compound; space group; case; functional; remark; base-10 logarithm of the solid solubility of chlorine at 100 °C in atoms per matrix atom; base-10 logarithm of the solid solubility of chlorine at 400 °C in atoms per matrix atom; base-10 logarithm of the solid solubility of chlorine at 800 °C in atoms per matrix atom
silver; Fm-3m; Clᵢ, at 1 bar Cl₂, assuming no compound formation; PBEsol on rescaled r²SCAN geometries; not checked against measurements; -36.9; -22.4; -15.7